Calculated properties

* zircon-type CaCrO$_{4}$(101) on a monoclinic Ga$_{2}$O$_{3}$(100) substrate: r2SCAN+rVV10 with HSE06 band edges hole barrier from the film into the substrate 0.17 eV, electron barrier from the substrate into the film -0.44 eV